r²SCAN with HSE06 band edges gives the point defect Ni_{Cu} in AgCuGa₂Se₄ in I4̄ (in the growth that favours it most) a defect formation energy of the +1 charge state for E_F at the valence band edge of -0.17 eV, a defect formation energy of the 0 charge state for E_F at the valence band edge of 0.44 eV and a defect formation energy of the -1 charge state for E_F at the valence band edge of 2.09 eV.

r²SCAN predicts that the (W_{In} + Vac_{In}) complex in indium gallium zinc oxide (InGaZnO₄) in P2/m (an ordered alloy) has a (+2/+1) defect level above the top of the valence band of -0.31 eV, a (+1/0) defect level above the top of the valence band of 0.09 eV and a (0/-1) defect level above the top of the valence band of 2.13 eV.